DFT results

| crystal | symmetry | case | functional | density of states within about 0.4 eV of the Fermi energy [states/eV per atom] | spin polarization near the Fermi level [%] | cell spin magnetic moment [μ_B] | maximum site-projected spin moment [μ_B] |
|---|---|---|---|---|---|---|---|
| Ca2Co4Ge3P | P4mm | neutral Ge on the P site, 40 atoms per supercell | r2SCAN+rVV10 | 0.497 | 14.19 | 2.937 | 0.487 |